DFT results

| compound | symmetry | system | functional | remark | result | measured |
|---|---|---|---|---|---|---|
| FePt2 | P-62m | (10-10) surface, 12.7 Å film | r2SCAN+rVV10 | - | net moment 1.4 μB per atom | - |
| La2FeZnC | P4/mmm | substitutional Cd impurity at the Zn site, 1 in every 6 substituted | DFT (r2SCAN) | doubtful: the cells may be in different spin or electronic states, so their differences needn't come from the stated change | substitution energy -1.2 eV | - |
| Sc3Cu2Ga3 | Cmcm | - | hybrid DFT (HSE06) | - | density of states within about 0.4 eV of the Fermi level 0.414 states/eV per atom | - |
| SrPdAgSi2 | I-4m2 | (100) face, 4.3 Å thick | DFT-LDA | doubtful: it includes the strain energy of another functional's geometry | surface energy 1.1 J/m² | - |
| MgLaInSiO6 | I-4 | - | WC | - | volume 11 Å³ per atom | - |
| Mn2CrGeN | I4/mcm | - | MACE-MPA-0 (machine-learned potential) | doubtful; without LO-TO splitting | top optical phonon 466 cm⁻¹ | - |
| γ-WO3 | - | - | DFT (r2SCAN) | - | energy of formation -2.3 eV per atom | formation enthalpy = -841 kJ/mol (298 K) |
| Sr5CaZn4 | P4/mmm | - | r2SCAN+D3(BJ)-ATM | - | energy of formation -0.1 eV per atom | - |
| LaIr3Pt2 | P6/mmm | substitutional Co impurity at the Pt site, 1 in every 12 substituted | DFT (PBEsol) | - | density of states within about 0.4 eV of the Fermi level 0.880 states/eV per atom; spin polarisation near the Fermi level -5.39 %; net spin moment of the cell 0.918 μB; largest spin moment on one atom 0.962 μB | - |
| TlPtAsO6 | P312 | (11-20) face, 10.2 Å thick | hybrid DFT (HSE06) | - | electron affinity 6.4 eV | - |
| CsAuF6 | R-3m | (11-20) face, 16.1 Å thick | vdW-DF3-opt1 | - | calculated band gap 2.5 eV | - |
| Ag3Cu | P4/nmm | Au substituting for Ag (site 3 of 3), 1 in 24 | r2SCAN+SOC | doubtful: it includes the strain energy of another functional's geometry | substitution energy -0.3 eV | - |
| CoPd2Ni | P-6m2 | substitutional Fe impurity at the Ni site, 1 in every 9 substituted | DFT (PBEsol) | - | density of states within about 0.4 eV of the Fermi level 1.212 states/eV per atom; spin polarisation near the Fermi level -68.65 %; net spin moment of the cell 32.61 μB; largest spin moment on one atom 3.132 μB | - |
| HgIn4As4Se | R3m | (11-20) face, 8.6 Å thick | DFT (r2SCAN) | - | mean distance to the nearest neighbour 2.601 Å; distance between the film's outermost nuclei 7.118 Å; shortest distance between two atoms 2.532 Å | - |
| Pt3Ni5 | Cmmm | - | DFT (PBEsol) | - | density of states within about 0.4 eV of the Fermi level 1.510 states/eV per atom; spin polarisation near the Fermi level -42.83 %; largest spin moment on one atom 0.702 μB | - |
| BeZn3Te4 | P-43m | Se substituting for Te, 1 in 16 | PET-OMat-S+D3(BJ) (machine-learned potential) | - | substitution energy -0.5 eV | - |
| stannite Ag2ZnSnS4 | - | - | DD-RSH-CAM | - | calculated widest gap near the Fermi level 1.770 eV; calculated gap between filled and empty levels 1.770 eV | - |
| Na3AuIn2 | Fd-3m | neutral In-on-Au antisite defect, 24-atom supercell, referenced to the pure elements | DFT-LDA | doubtful: it includes the strain energy of another functional's geometry | defect formation energy 0.5 eV | - |
| Ba5Mg4Ga | - | (110)-cut slab, ≈9-Å-thick layer, film plane {110} in the underlying cubic frame, outermost Ga exchanged for Sn | DFT (PBEsol) | - | work function 2.7 eV | - |
| Ga2AlNAs2 | Cm | (010) face, 3.7 Å thick | r2SCAN+SOC | - | ionization potential 5.8 eV | - |
| V2MnRu3 | P4/mmm | (101) face, 8.5 Å thick | DFT (r2SCAN) | not the ground state | work function 4.0 eV | - |
| Pd3Ni7 | P-6m2 | - | DFT (r2SCAN) | - | density of states within about 0.4 eV of the Fermi level 1.222 states/eV per atom; spin polarisation near the Fermi level -62.67 %; largest spin moment on one atom 0.914 μB | - |
| MgScAu2 | - | (110)-cut slab, approximately 9 Å thick, with Zn on the outermost Au sites | DFT (PBEsol) | - | work function 3.9 eV | - |
| V3Cr | P4/mmm | (110) face, 4.1 Å thick | SG4 | - | work function 4.6 eV | - |